HSE12s gives AgCu₃(001) surface (Imma) (22.1 Å film) a WF of 4.15 eV.
GGA-PBEsol predicts that a Hᵢ⁰ center in InAl₆P₄As₃ (R3m) (42-atom cell, from the pure elements) (remark: doubtful: it relaxed to a cell whose proportions differ from the given one's by over 8%) has a defect formation energy of 1.55 eV.